Computed values

| compound | symmetry | functional | magnetic moment per atom [μ_B/atom] |
|---|---|---|---|
| GaNbSi | Fdd2 | HSE06 | 0.00 |
| ZrAs2O5 | C2/c | r²SCAN | 0.00 |